Computed values

[LC-ωPBE] germanium dangling bond with three silicon neighbors near the interface between SiO₂ and relaxed Si₀.₇₅Ge₀.₂₅(001), 0.5 Å into the Si0.75Ge0.25 from interface 2, total charge 0, reaction: Ge• + H2O → Ge-OH + H (remark: one path at one site in one model; the released atom ends up bonded, not free; not checked against measurements): activation barrier in the forward direction = 2.07 eV